Calculated properties

RhPt12Sn3 (P4/mmm) | r²SCAN | ⟨q_Bader⟩(Rh): 0.35 e | ⟨q_Bader⟩(Pt): -0.34 e | ⟨q_Bader⟩(Sn): 1.24 e
C8H14Cl2N2O2Pd (P-1) | r2SCAN+rVV10 shifted to the HSE06 gap | principal index of refraction at λ = 589 nm with vibration direction 44° from c: 1.71 | n (λ = 589 nm, E at 47° to b): 1.73 | n (λ = 589 nm, E at 43° to b): 1.79
RbCaGaF6 (Imma) | r²SCAN | average Bader volume per Rb atom: 26.9 Å3 | average Bader volume per Ca atom: 12.0 Å3 | average Bader volume per Ga atom: 6.4 Å3 | average Bader volume per F atom: 15.5 Å3
Bi2NiHfO6 (P21/c) | r2SCAN+U | absolute value of eQV_zz/h at the nickel nucleus: 3.94 MHz | frequency of the uppermost Ni NQR line: 2.07 MHz | principal EFG component V_zz at the Hf site: 2.90 ×10²¹ V/m² | hafnium electric field gradient (EFG) asymmetry parameter: 0.83 | absolute value of eQV_zz/h at the hafnium nucleus: 236 MHz | frequency of the uppermost Hf NQR line: 46.9 MHz